Calculated properties

tetragonal O2Ru (P42/mnm, No. 136), interstitial Cl, most stable configuration, Cl on the site of a displaced O atom, 3 Ru and 8 O neighboring Cl, host O left off lattice positions by DFT-r2SCAN (remark: run without spin, though r2SCAN would give the crystal moments) -> lowest of the three local vibrational mode energies of Cl (host atoms fixed) 21 meV, second-lowest of the three local vibrational mode energies of Cl (host atoms fixed) 49 meV, vibrational quantum hν of Cl in a rigid host (stiffest of three modes) 61 meV
hexagonal NTa (P-6m2, No. 187), bound Cl–vacancy pair, with the vacancy on the N site,, chlorine with 6 Ta and 8 N in its coordination shell by DFT-r2SCAN -> lowest of the three local vibrational mode energies of Cl (host atoms fixed) 55 meV, second-lowest of the three local vibrational mode energies of Cl (host atoms fixed) 55 meV, vibrational quantum hν of Cl in a rigid host (stiffest of three modes) 56 meV